Crystal; Case; Theory; Remark; Result
unsupported 5-cation-layer ZrO2 (001) slab cleaved from the centrosymmetric orthorhombic Pbcn phase; indices in the a, b, c = 5.0, 5.6, 5.2 Å setting, adsorbate-free; one-shot HSE06 on r2SCAN+rVV10 orbitals and geometries; "not checked against measurements; the Pbcn crystal isn't quite a minimum; the k-mesh can miss a band edge"; "ionisation energy on the higher-vacuum-level side 8.36 eV; ionisation energy I measured to the lower of the slab's two vacuum levels 7.21 eV; EEA on the high-vacuum-level side of the film 3.37 eV; electron affinity of the surface with the lower vacuum level 2.21 eV; calculated bandgap (counting any surface states) 5.00 eV"
free-standing (110) slab of polar orthorhombic (Pca21) HfO2 with 5 cation layers; polar axis [001], no adsorbates; r2SCAN+rVV10; "the same calculation in HSE06 missed its lab check; the k-mesh can miss a band edge"; "ionisation energy I from bulk Ev at the face with higher E_vac 6.34 eV; E_vac − E_VBM(bulk) on the side with the lower vacuum level 6.25 eV"
free-standing (110) slab of tetragonal (P42/nmc) Hf0.5Zr0.5O2 with 4 cation layers; alternating Hf/Zr planes, 2 F substituting for each of 2 O per 26 Å² per side, indexed to a 3.6 × 3.6 × 5.2 Å cell; HSE06 on r2SCAN+rVV10 geometries; "not checked against measurements; the film left that phase as it relaxed, and what it became depends on the search; the k-mesh can miss a band edge"; "ionisation energy I (mean of top and bottom faces) 8.54 eV; χ (mean of both faces) 2.95 eV; calculated bandgap (counting any surface states) 5.59 eV"